[LDA] HfZr4O10 (I4/m) (remark: doubtful): direction-averaged hole mass mh (harmonic mean) = 0.697 m₀
[PBE+D3(BJ)] B4Sb2AsP (P-42m): direction-averaged hole mass mh (harmonic mean) = 0.266 m₀
[PBE] BaIn2P2 (P63/mmc) (remark: doubtful: the gap is so narrow that the bands may be inverted): direction-averaged hole mass mh (harmonic mean) = 0.072 m₀
[r2SCAN+rVV10] Y2GaAlN4 (P3m1), under 3 GPa: direction-averaged hole mass mh (harmonic mean) = 2.496 m₀
[PW91] ZrO2 (Pbcn), lattice fixed to that of TiO2 (remark: doubtful): direction-averaged hole mass mh (harmonic mean) = 1.107 m₀
[GLLB-SC] cubic BaTiO3 (Pm-3m), under biaxial strain of -1.5% in the (110) plane (remark: doubtful): direction-averaged hole mass mh (harmonic mean) = 0.726 m₀
[PBE] Ba2ScTaO6 (Amm2), +1% [010] uniaxial strain, lateral dimensions fixed (remark: doubtful): direction-averaged hole mass mh (harmonic mean) = 1.652 m₀
[PBE] B1 MgO, -1.5% strain applied along the [111] axis: direction-averaged hole mass mh (harmonic mean) = 0.854 m₀, elastic strain energy = 2.276 meV atom⁻¹, uniaxial stress (tension positive) = -4.858 GPa
[PBEsol] Pb2HfTiO6 (P4/mmm) (remark: doubtful: the differences between the cells may be largely numerical noise or rounding): direction-averaged hole mass mh (harmonic mean) = 0.444 m₀
[PBEsol] CsRbSnBr3I3 (C2): direction-averaged hole mass mh (harmonic mean) = 0.859 m₀
[PBEsol] PbMgSeTe (P3m1): direction-averaged hole mass mh (harmonic mean) = 0.448 m₀
[LDA (VWN)] GaBP2 (P3m1): direction-averaged hole mass mh (harmonic mean) = 0.314 m₀
[PBE] SnGe3Si2N8 (Pm) (remark: doubtful): direction-averaged hole mass mh (harmonic mean) = 1.989 m₀
[r²SCAN] GaBN2 (P-4m2): direction-averaged hole mass mh (harmonic mean) = 0.535 m₀, Hill-averaged shear modulus GH = 182.7 GPa, E_VRH = 446.6 GPa, elastic stiffness coefficient c11 = 535.1 GPa, elastic stiffness coefficient c12 = 60.80 GPa
[PBEsol] Y3GaAl4O12 (R3), lattice fixed to that of In3GaAl4O12: direction-averaged hole mass mh (harmonic mean) = 1.691 m₀
[PW91] Cs2InSbBrCl5 (I4mm): direction-averaged hole mass mh (harmonic mean) = 0.133 m₀
[PBEsol] Sn2GeSiO8 (Cmmm), -2% strain applied along the [010] axis: direction-averaged hole mass mh (harmonic mean) = 1.319 m₀, elastic strain energy = 6.323 meV atom⁻¹, uniaxial stress (tension positive) = -9.533 GPa
[mBJ] In4PAs3 (I-42m): direction-averaged hole mass mh (harmonic mean) = 0.141 m₀
[mBJ] Ga3AlSb4 (Pmm2), +1.5% strain applied along the [010] axis: direction-averaged hole mass mh (harmonic mean) = 0.150 m₀
[PBE+SOC] InGaS2, ultrathin sheet (remark: doubtful): direction-averaged hole mass mh (harmonic mean) = 3.188 m₀
[LDA] W2Mo2S7Se (Pm), -1.5% biaxial strain in the (001) plane, other dimensions held: direction-averaged hole mass mh (harmonic mean) = 0.759 m₀
[PBEsol] TiSiC2 (P3m1), at 6 GPa (remark: doubtful): direction-averaged hole mass mh (harmonic mean) = 0.701 m₀
[r²SCAN] HfTiO4 (P-421m): direction-averaged hole mass mh (harmonic mean) = 2.376 m₀
[rev-vdW-DF2] Sc2CH2 (I-4m2): direction-averaged hole mass mh (harmonic mean) = 0.609 m₀